Q: What does DD-PBE0 on HSE06 geometries give for the arsenic–aluminum complex (As_{Si}–Al_{Si}) in α-quartz SiO2 (charge -1, spin 1/2, about C1 symmetry, nucleus: Si with 4 O at 1.61 to 1.62 Å, 3.12 Å from the atom with the most spin) (remark: this charge is never the stable one; the isotropic part lacks core polarization)?
A: The isotropic hyperfine interaction with the ²⁹Si nucleus is 5.09 MHz and the A_dip(²⁹Si) (A∥ = A_iso + 2A_dip) is -1.60 MHz.

Q: What does ωB97X-D3(BJ) give for gaseous Nb(NMe2) (name: (dimethylamido)niobium)?
A: The Nb Hirshfeld charge is 0.18 e, the Hirshfeld charge on the NMe2 ligand is -0.18 e, the Hirshfeld spin population on the Nb atom is 3.89 and the Hirshfeld ρ_spin(NMe₂) is 0.11.

Task: estimate the transition-state theory with Eckart tunneling on PW6B95-D3(BJ)//ωB97X-D3(BJ) result for the gas-phase reaction HfCp2Cl2 + SiH(NH2)3 → HfHCp2Cl + SiCl(NH2)3 (second reactant: a molecular model of a hydride on nitride; surface modeled: silicon nitride) (remark: not checked against measurements).
Answer: log10 k at 100 °C (high-pressure limit, k in cm³ molecule⁻¹ s⁻¹) -27.0, log10 k at 200 °C (high-pressure limit, k in cm³ molecule⁻¹ s⁻¹) -24.8, log10 k at 300 °C (high-pressure limit, k in cm³ molecule⁻¹ s⁻¹) -23.3 and log10 k at 400 °C (high-pressure limit, k in cm³ molecule⁻¹ s⁻¹) -22.2

Q: What does optB88-vdW//rev-vdW-DF2 give for an adlayer of NH on Pt(111) (1.29 nm² cell) (remark: the surface itself rearranges; may be far too high, as forms that rebuild the surface were set aside)?
A: The ΔE_f per adsorbate at 13.2 nm^-2 vs. NH3(g) and H2(g), mean is 1.61 eV.

Task: estimate the r2SCAN+rVV10 result for K/GaS monolayer with one upper-face S monovacancy (one K atom, no substrate) (remark: this method missed its lab check; may not be converged).
Answer: ΔE_TS for atom permeation, referenced to the gas-phase atom 1.55 eV, transition-state energy for passing through the sheet, relative to bulk K 2.47 eV and energy change from an adatom on the pristine sheet to the transition state for crossing the sheet 2.82 eV

Q: What does CCSD(T)//ωB97X-D3(BJ) give for the vapor-phase ligand metathesis of Nb(CH3)3Cl2 with AlH3 giving NbH(CH3)2Cl2 and AlH2(CH3) (remark: not checked against measurements)?
A: The enthalpy of reaction at 298 K is -8.4 kJ/mol.

Q: What does r²SCAN give for an In atom (neighbours O at 2.07, 2.08, 2.11, 2.27 and 2.35 Å; nearest metal In at 2.94 Å; 2.29 Å from the defect) at an O vacancy (charge +1; the missing O was bonded to 4 In; nearest metals In at 2.0 Å, In at 2.3 Å, In at 2.4 Å, In at 2.8 Å and Zn at 3.7 Å) in a-In-Zn-O (cation ratio In:Zn = 2:1) (remark: not checked against measurements; a learned potential made the glass; the structure isn't a minimum in HSE06; it may ionize in a larger cell; this method's Ga and In couplings were 30 to 70% too small in two measured radicals; the isotropic part lacks core polarization; this form is never the stable one in HSE06)?
A: The isotropic hyperfine interaction with the indium-115 nucleus is 51.4 MHz, the weakest principal hyperfine coupling to the indium-115 nucleus is 44.0 MHz, the ¹¹⁵In hyperfine coupling tensor principal component (intermediate in magnitude) is 45.3 MHz and the ¹¹⁵In hyperfine coupling tensor principal component (largest in magnitude) is 64.9 MHz.

Task: estimate the ωB97M-V//PBE0-D3(BJ) result for gaseous RuCl4 (remark: a ground state's spin is unsure).
Answer: energy of the quintet relative to the singlet 29.4 kJ/mol and E(S = 1) − E(S = 0) 32.6 kJ/mol